A neutral fluorine monovacancy (V_F) (site 1 of 3) in AgF6FeK (C2) (27-atom host supercell, chemical potentials taken from the elemental phases) was studied in HSE, where its defect formation enthalpy ΔH_f equals 1.8 eV.
Within r²SCAN, a (0001)-oriented surface of NOZr3 (R-3) (10.4 Å thick film) is found to have a work function of 4.2 eV.
Ca2CuAu (Cmmm) was studied in r²SCAN, where its near-Fermi-level density of states (DOS, window half-width ≈ 0.4 eV) equals 0.622 states/eV per atom, its G_Hill equals 21.55 GPa, its modulus of elasticity (Hill average) equals 56.23 GPa, its Poisson's ratio (Voigt–Reuss–Hill average) equals 0.305, its longitudinal wave velocity of the polycrystalline aggregate equals 3.515 km/s and its speed of sound (shear waves, polycrystal) equals 1.863 km/s.
Hf5Fe4Pd (P4/mmm) was studied in r²SCAN, where its cell volume per atom equals 16 Å³ per atom.
Within HSE, a neutral nitrogen interstitial defect (N_i) in MnNi4P3Y2 (P-4m2) (40-atom host supercell, chemical potentials taken from the elemental phases) (remark: doubtful: it includes the strain energy of another functional's geometry) is found to have a defect formation enthalpy ΔH_f of 0.7 eV.
Within r2SCAN+D3(BJ), a 2D sheet of hafnium disulphide (R-3m) (4L) is found to have a calculated smallest valence-to-conduction band gap at the same k-point of 2.248 eV.
The (100) surface of Fe4Co5 (I4/mmm) (8.4 Å film) was studied in GGA-PBEsol, where its near-Fermi-level density of states (DOS, window half-width ≈ 0.2 eV) equals 0.920 states/eV per atom, its degree of spin polarisation around E_F equals -64.78 % and its maximum local spin moment equals 2.920 μB.
A (001)-oriented surface of Nb9Ta2 (C2/m) (18.6 Å thick film) was studied in r²SCAN, where its surface energy equals 2.7 J/m².
Within HSE, a (110)-oriented surface of AlRu2Ta3 (P4/mmm) (8.4 Å thick film) (remark: doubtful: it includes the strain energy of another functional's geometry) is found to have a surface energy of 2.3 J/m².
Within r²SCAN, neutral copper on the iridium site (Cu_Ir) (next to 4 Cu and 8 Ir) in CuIr3 (C2/m) (supercell of 36 atoms, under iridium-rich conditions) is found to have a defect formation enthalpy ΔH_f of 0.1 eV.
Within optPBE-vdW, tin at the selenium position (Sn_Se) in wurtzite zinc(II) selenide (1/18 substitution) (remark: doubtful: the moment doesn't fit the electron count, so bands are partly filled on this k-mesh) is found to have a calculated maximum gap around the Fermi energy of 0.219 eV and a calculated occupied-unoccupied gap of 0.000 eV. When undoped ZnSe (wurtzite, P63mc) is measured, the band gap is 2.8 eV.
Within r²SCAN, a neutral In vacancy (12-fold site) in Ag4CuIn (Cm) (36-atom cell) is found to have a near-Fermi-level density of states (DOS, window half-width ≈ 0.4 eV) of 0.276 states/eV per atom.
A neutral phosphorus monovacancy (V_P) (site 3 of 4) in Al5As4Ga3P4 (R3m) (48 atoms/cell) was studied in B3LYP (remark: doubtful), where its net μ_spin per cell equals 0.500 μB and its maximum local spin moment equals 0.055 μB.
CaO8Ti4 (R-3m) was studied in HSE, where its near-Fermi-level density of states (DOS, window half-width ≈ 0.4 eV) equals 0.276 states/eV per atom.
A neutral boron monovacancy (V_B) in B3LiN6Sr4 (Im-3m) (28 atoms/cell) was studied in optB88-vdW, where its net μ_spin per cell equals 1 μB and its maximum local spin moment equals 0.260 μB.
Within GGA-PBEsol, a (110)-oriented surface of CrIr (P4/mmm) (13.1 Å thick film) (remark: doubtful: the cells may be in different spin or electronic states, so their differences needn't come from the stated change) is found to have a net spin moment of 0.2 μB/atom.
Within GGA-PBEsol, Ga substituting for As in Pt5NiAs (Pmmm) (1 in 4) is found to have a cell length a of 3.854 angstrom, a lattice parameter b of 3.847 angstrom, a lattice constant c of 7.158 angstrom, an average of the 8 shortest interatomic distances from the doping site of 2.535 angstrom and a relative variation of the volume per atom of -0.156 %.
Within r²SCAN, a (100)-oriented surface of CaMn2NP (Cmcm) (3.6 Å thick film) is found to have a surface energy of 1.3 J/m².
Within SevenNet-0 (machine-learned potential), CuInNi2 (I4/mmm) is found to have a cell volume per atom of 13 Å³ per atom.
Within MACE-MPA-0 (machine-learned potential), chlorine at the oxygen position (Cl_O) (site 3 of 3) in CaNb3O6 (Immm) (1/24 substitution) is found to have a substitution energy E_sub of 3.5 eV.
A (100)-oriented surface of Pb4S2SeTe (C2/m) (14.0 Å thick film) was studied in GGA-PBEsol, where its E_vac − E_CBM equals 4.3 eV.
Within HSE, neutral iridium on the magnesium site (Ir_Mg) (next to 1 Cu, 2 Ir, 5 La and 4 Mg) in CuIrLa2Mg4 (Amm2) (24 atoms/cell) is found to have a near-Fermi-level density of states (DOS, window half-width ≈ 0.4 eV) of 0.489 states/eV per atom.
Ge substituting for Si (next to 3 Fe) in Zr3FeSi3 (C2/m) (1 in 18) was studied in BEEF-vdW (remark: doubtful: it includes the strain energy of another functional's geometry), where its substitution energy E_sub equals 0.7 eV.
Cl6H3K2Na (C2/m) was studied in TM (remark: doubtful: it includes the strain energy of another functional's geometry), where its ΔH_f equals -1.2 eV atom⁻¹.
Iodine at the sulfur position (I_S) (site 1 of 3) in titanium trisulphide (P2_1/m) (dopant: I, 16.7%) was studied in DFT-LDA, where its calculated occupied-unoccupied gap equals 0.000 eV.
Yttrium at the hafnium position (Y_Hf) in cubic trihafnium tetranitride (I-43d) (1/12 substitution) was studied in GGA-PBEsol, where its substitution energy E_sub equals 1.6 eV.
BaIn4Zn (Cmcm) was studied in PET-OMAD-S (machine-learned potential), where its incompressibility equals 41 GPa.
Within GGA-PBEsol, RuTa4 (I4/m) is found to have a ΔH_f of -0.2 eV atom⁻¹.
A (10-11)-oriented surface of Pd4W (R-3m) (7.1 Å thick film) was studied in HSE12s, where its work function equals 4.8 eV.
A neutral arsenic monovacancy (V_As) (site 2 of 4) in ordered In0.25Al0.75As (P3m1) (32 atoms/cell) was studied in DFT-LDA (remark: doubtful: the moment doesn't fit the electron count, so bands are partly filled on this k-mesh), where its net μ_spin per cell equals 0.711 μB and its maximum local spin moment equals 0.040 μB.
Within optB86b-vdW, the (100) surface of LaNiCuAl2 (P4/nmm) (8.4 Å film) is found to have a work function of 3.9 eV.
Within GAM, HfN4Sc3Ti (C2/m) is found to have a near-Fermi-level density of states (DOS, window half-width ≈ 0.4 eV) of 0.374 states/eV per atom.